a freestanding (0001)-oriented film of wurtzite GaN (P63mc, 6 cation layers thick) ((2×2) surface cell, NH2⁻ on the positive face and H⁺ on the negative face, 3 of each added per 35 Å²) was studied in r2SCAN+rVV10 (remark: not checked against measurements), where its average metal–nitrogen bond distance for N bonded to 3 cations at the negatively poled surface equals 1.88 angstrom, its ⟨q_Bader⟩ of N bound to 3 cations at the P− face equals -1.60 e, its ⟨d(M–NH)⟩ for μ_3-NH on the P− face equals 1.96 angstrom and its average Bader charge of NH coordinated to 3 cations on the negatively polarized surface equals -1.10 e.